Calculated properties

[HSE06 hybrid DFT] ordered Mg0.5Hg0.5Te in No. 31: energy difference ΔE with respect to the I-42d ordered configuration = -2.080 meV atom⁻¹
[DFT-LDA] In2Tl2Al3Bi7 in No. 160: density of states N(E) averaged over approximately E_F ± 0.4 eV = 0.157 states/eV per atom